PET-OMAD-S (machine-learned potential) run on TlMgCuS2 (P2/c), under an applied pressure of 1.5 GPa (remark: without LO-TO splitting) finished: maximum zone-center phonon frequency (no LO-TO splitting) = 408 cm⁻¹
r2SCAN run on SrHOI (P63mc) (remark: without LO-TO splitting) finished: maximum zone-center phonon frequency (no LO-TO splitting) = 3718 cm⁻¹